| compound | symmetry | functional | result |
|---|---|---|---|
| Sr2MgMoN4 | #62 | PBEsol | calculated minimum direct band gap 1.79 eV |
| CdGeSiO5 | P21 | HSE06 | formation energy per atom -1.9 eV atom⁻¹ |